DFT results

According to PBEsol, the band of the antisymmetric C-H stretch of CH3 bonded to N (the 2nd highest in wavenumber of 3 such; one mode per cell) at the reacting site after the step O-H* + Hf(NEtMe)4 → O-Hf(NEtMe)3* + HNEtMe on Ge(100)-(2×1), with one OH and one H on each dimer, and every OH on the same side of the row (1.3 nm² cell) (remark: not checked against measurements; the product may have lower forms; rough, from few k-points) has an IR intensity per cell summed over both in-plane directions of 25 km/mol.

At the PBEsol level, the band of the bend of SiH bonded to three Si (2 modes per cell) at the reacting site after the step GeH4(g) → GeH3* + H* (at two neighbouring top atoms (bare Si and bare Si)) on otherwise H-covered Si(111) (1.2 nm² cell) (remark: not checked against measurements; the product may have lower forms; rough, from few k-points) shows an IR intensity per cell summed over both in-plane directions of 640 km/mol.

According to PBEsol, the band of the Hf-Cl stretch of Cl bonded to Hf (mixed with the skeletal bend at Hf bonded to seven O; 2 modes per cell) at the reacting site after the step O-HfCl3* + H2O → O-HfCl2(OH)* + HCl (earlier: HfCl4 binds at O-H and loses Cl as HCl) on hydroxylated m-HfO2(-111) surface (OH coverage: 2.3 nm⁻² terminal, 2.3 nm⁻² bridging) (1.3 nm² cell) (remark: not checked against measurements; the product may have lower forms; less sure, as it couples to atoms that were held; rough, from few k-points) has an IR intensity per cell summed over both in-plane directions of 29 km/mol.

According to rev-vdW-DF2, the band of the Al-N stretch of NH2 bonded to Al (mixed with the motion of the slab's own bonds; one mode per cell) on AlN(10-10), with one NH2 on each top Al and one H on each top N (0.9 nm² cell) (remark: not checked against measurements) has an integrated IR absorption intensity per cell, polarised along the surface normal of 84 km/mol.

At the r2SCAN+rVV10 level, the band of the umbrella of SiH3 bonded to Si (2 modes per cell) at the reacting site after the step Si2H6(g) → SiH3* + SiH3* (at the two atoms of one dimer (bare Si and bare Si)) on (2×1)-reconstructed Si0.5Ge0.5(001) surface terminated with hydrogen except at the reaction site (2.5 nm² cell) (remark: not checked against measurements; this method's intensities are noisy on Si and Ge, and weak ones by twofold or more; the product may have lower forms) shows an integrated IR absorption intensity per cell, polarised along the surface normal of 200 km/mol.

At the rev-vdW-DF2 level, the band of the N-H stretch of hydrogen-bonded NH bonded to two Si (the lower in wavenumber of 2 such; one mode per cell) at the reacting site after the step N-H* + SiMe3Cl → N-SiMe2Cl* + CH4 on β-Si3N4(0001) with 6.0 NH2 and 6.0 NH per nm² (1.5 nm² cell) (remark: not checked against measurements; the product may have lower forms) shows an integrated IR absorption intensity per cell, polarised along the surface normal of 89 km/mol.

At the PBEsol level, the band of the free N-H stretch of weakly hydrogen-bonded NH2 bonded to Hf and Si (one mode per cell) at the reacting site after the step N-H* + Hf(NEtMe)4 → N-Hf(NEtMe)3* + HNEtMe on α-cristobalite SiO2(101) with 4.9 NH2 per nm² (1.6 nm² cell) (remark: not checked against measurements; one of several forms of this termination; the product may have lower forms; rough, from few k-points) shows an IR intensity per cell summed over both in-plane directions of 76 km/mol.

At the PBEsol level, the band of the bend of OH bonded to two Al (the 2nd highest in wavenumber of 3 such; 2 modes per cell) at the reacting site before the step O-H* + SiMe3(NMe2) → O-SiMe3* + HNMe2 on hydroxylated α-Al2O3(0001) with a bridging OH density of 15.3 nm⁻² (1.4 nm² cell) (remark: not checked against measurements; less sure, as it couples to atoms that were held) shows an integrated IR absorption intensity per cell, polarised along the surface normal of 6.0 km/mol.

According to PBEsol, the band of the O-H stretch of hydrogen-bonded OH bonded to Si (12 modes per cell) on OH-terminated 4H-SiC(0001) (one OH per surface Si atom) (1.0 nm² cell) (remark: not checked against measurements; an idealized termination) has an integrated IR absorption intensity per cell, polarised along the surface normal of 100 km/mol.

According to PBEsol, the band of the in-plane vibration of H bonded to three Ru (the higher in wavenumber of 2 such; one mode per cell) at the reacting site after the step H2O → OH* + H* (H2O dissociates at a bond to H) on bare Ru(0001) (1.0 nm² cell) (remark: not checked against measurements; the product may have lower forms) has an integrated IR absorption intensity per cell, polarised along the surface normal of 0.0 km/mol.

According to r2SCAN+rVV10, the band of the torsion of NH2 bonded to Ga (the highest in wavenumber of 4 such; one mode per cell) on NH2/NH3-terminated GaN(0001) (3:1 ratio, all surface Ga atoms capped) (1.0 nm² cell) (remark: not checked against measurements; the slab has an unscreened polarization field) has an integrated IR absorption intensity per cell, polarised along the surface normal of 3.1 km/mol.

According to rev-vdW-DF2, the band of the bend of OH bonded to two Zr (the higher in wavenumber of 2 such; 4 modes per cell) at the reacting site before the step O-H* + MoO2Cl2 → O-MoO2Cl* + HCl on hydroxylated monoclinic ZrO2(-111) (bridging OH density 4.5 nm⁻²) (1.3 nm² cell) (remark: not checked against measurements) has an integrated IR absorption intensity per cell, polarised along the surface normal of 34 km/mol.